Within r2SCAN, Ru$_{3}$Ti$_{8}$Si$_{5}$ (I422, no. 97) (remark: the magnetic order is undecided) is found to have a net magnetic moment of 0.1 μB per atom. calcite-type MnCO3 was studied in r²SCAN+U, where its density equals 3.69 g/cm³ and its energy above competing phases equals -161 meV/atom. In the lab, it shows a density of 3.7 g/cm³ (rhodochrosite, at STP). Cr2SiO4 (Fddd) was studied in r²SCAN+rVV10, where its net magnetic moment equals 0.0 μB per atom. K2NiF4-type MgRb$_{2}$F$_{4}$ (I4/mmm, no. 139) was studied in r2SCAN, where its net magnetic moment equals 0.0 μB per atom. Within HSE06, Li$_{2}$K$_{2}$GeS$_{4}$ (C222, no. 21) is found to have a computed band gap of 3.5 eV. BeMgF$_{4}$ (Cmcm, no. 63) was studied in PBE, where its formation energy equals -3.3 eV per atom. Within r²SCAN+rVV10, Tl$_{4}$Se$_{2}$O$_{7}$ (Cm, no. 8) is found to have a bulk modulus of 29 GPa. MgCN$_{2}$ (R$\bar{3}$m, no. 166) was studied in TASK, where its computed band gap equals 5.3 eV. FeBaSi (P6$_{3}$/mmc, no. 194) was studied in r2SCAN, where its volume equals 26 Å³ per atom. AgMnF4 (I4_1md, tetragonal) was studied in PBE, where its volume equals 15 Å³ per atom. Within an independent-particle absorption spectrum (r²SCAN+rVV10, shifted to HSE06's gap), PdTl$_{2}$I$_{4}$Br$_{2}$ (Pc, no. 7) (gap: HSE06, wavelength: 589, thickness: 500) is found to have a computed height of the onset of absorption above the band gap of 0.17 eV, a spread of the onset of absorption between polarisations of 0.12 eV, an absorption coefficient at 589 nm of 53.36 per μm, a limiting solar efficiency of a film 500 nm thick of 24.7 %, a refractive index at 589 nm of 2.26 and a birefringence at 589 nm of 0.601. FeMnNaF$_{7}$ (C2/c, no. 15) was studied in r²SCAN+U, where its volume equals 14 Å³ per atom. Within r2SCAN, Eu2Ir2HgSn3 (Cm) is found to have a volume of 23 Å³ per atom. Within r2SCAN, Li$_{5}$O$_{11}$ (Imm2, no. 44) (remark: the magnetic order is undecided) is found to have a largest atomic moment of 0.38 μB, a magnetisation of 0.38 T, a size of the spin polarisation at Fermi level of 100 % and a lead of parallel spins over the best other order of 3 meV per magnetic atom. Ti2PoO6 (P-31m) was studied in r²SCAN+rVV10, where its density equals 6.27 g/cm³, its energy above competing phases equals 3 meV/atom and its cohesive energy equals 5.90 eV/atom. Within r2SCAN, rhombohedral EuOF is found to have a computed least direct gap of 0.42 eV. AgNaF$_{4}$ (C2/m, no. 12) was studied in r2SCAN, where its density equals 3.94 g/cm³, its energy above competing phases equals 26 meV/atom and its cohesive energy equals 3.11 eV/atom. Experiment gives AgNaF4 (KBrF4 type, I4/mcm) a density of 4.23 g/cm³ (powder, X-ray density). Within r²SCAN+rVV10, Ba$_{3}$P$_{14}$ (P$\bar{1}$, no. 2) is found to have a density of 3.00 g/cm³, an energy above competing phases of 116 meV/atom and a cohesive energy of 3.82 eV/atom. Within a test of r²SCAN+U's magnetic order (no splitting calculated), K2NiF4-type NiPr$_{2}$O$_{4}$ is found to have a mean altermagnetic splitting in HSE06 of 0.000 eV. AgWF8 (P4/nmm, tetragonal) was studied in r²SCAN+U, where its formation energy equals -2.3 eV per atom. Within r2SCAN, Gd6PdGa3 (Cm) is found to have a net magnetic moment of 4.8 μB per atom. CoTi$_{2}$ (Fd$\bar{3}$m, no. 227) was studied in r2SCAN, where its net magnetic moment equals 0.0 μB per atom. TmAgF4 (P4/nbm) was studied in HSE06 (remark: 4f levels left out), where its computed band gap equals 4.8 eV. Within PBE0, Na$_{2}$SiO$_{3}$ (Cmc2$_{1}$, no. 36) is found to have a net magnetic moment of 0.0 μB per atom.